monoclinic Np2Cs5F12 [C2/m] was studied in r2SCAN, where its site-projected magnetic moment of Np equals 3.03 μB.
Within r2SCAN+rVV10, triclinic C8H16Cl2CuHg2N8 [P-1] is found to have a site-projected magnetic moment of Cu of 0.62 μB.
monoclinic RaAmP2O8 [C2/c] was studied in r2SCAN, where its site-projected magnetic moment of Am equals 4.81 μB.
monoclinic FeCu3Rb2F12 [C2/m] was studied in r2SCAN+U, where its site-projected magnetic moment of Fe equals 4.02 μB.
Within r2SCAN+U, monoclinic ReCoSr2O6 [P21/c] is found to have a site-projected magnetic moment of Co of 2.58 μB and a site-projected magnetic moment of Re of -0.40 μB.
Within r2SCAN, rhombohedral OsAgCa2O6 [R3] is found to have a site-projected magnetic moment of Ag of -0.05 μB and a site-projected magnetic moment of Os of 0.48 μB.
triclinic CoCr2Ti3P6O24 [P1] was studied in r2SCAN+U, where its site-projected magnetic moment of Co equals 2.61 μB.
MgCrVS4 [Imma] was studied in r2SCAN, where its site-projected magnetic moment of Cr equals 2.82 μB and its site-projected magnetic moment of V equals 1.76 μB.
Within r2SCAN+rVV10, monoclinic PdCa2Sb [P21/m] is found to have a site-projected magnetic moment of Sb of 0.03 μB.
Within r2SCAN+rVV10, monoclinic U2CeK2Se6 [C2/m] is found to have a site-projected magnetic moment of Ce of 1.03 μB and a site-projected magnetic moment of U of 2.35 μB.
Ce2ZrS5 [Pnma] was studied in r2SCAN, where its site-projected magnetic moment of Ce equals 0.98 μB.
Within r2SCAN+rVV10, orthorhombic CuRb2CsCl5 [Ibam] is found to have a site-projected magnetic moment of Cu of 0.60 μB.
Within r2SCAN+U+rVV10, monoclinic MnAgBr4 [C2/m] is found to have a site-projected magnetic moment of Ag of -0.25 μB and a site-projected magnetic moment of Mn of 4.46 μB.
monoclinic PuTl3Rb2O6 [C2/m] was studied in r2SCAN, where its site-projected magnetic moment of Pu equals 1.12 μB.
orthorhombic Ir3Rh2V3 [Immm] was studied in r2SCAN, where its site-projected magnetic moment of Rh equals -0.04 μB.
cubic SnPd6Ca12 [Im-3] was studied in r2SCAN, where its site-projected magnetic moment of Pd equals 0.04 μB and its site-projected magnetic moment of Sn equals -0.03 μB.
triclinic VSb3P6O24 [P1] was studied in r2SCAN+U, where its site-projected magnetic moment of V equals 1.54 μB.
trigonal ZnPd2Ba6 [P-31m] was studied in r2SCAN, where its site-projected magnetic moment of Zn equals 0.09 μB.
Within r2SCAN, hexagonal PdSc6Sb2 [P-62m] is found to have a site-projected magnetic moment of Pd of 0.12 μB and a site-projected magnetic moment of Sb of -0.03 μB.
Within r2SCAN, monoclinic CoCuS4 [P2/m] is found to have a site-projected magnetic moment of Co of 1.23 μB.
Within r2SCAN+U, triclinic Ca2Cr(PO4)2·2H2O [P-1] is found to have a site-projected magnetic moment of Cr of 3.13 μB.
Within r2SCAN+U, monoclinic USr2Na3O6 [C2/m] is found to have a site-projected magnetic moment of U of 0.90 μB.
Within r2SCAN, PuSeS [P21/c] is found to have a site-projected magnetic moment of Pu of 4.82 μB, a site-projected magnetic moment of Se of -0.06 μB and a site-projected magnetic moment of S of -0.09 μB.
Within r2SCAN, CaInF6 [Fm-3m] is found to have a site-projected magnetic moment of F of 0.17 μB.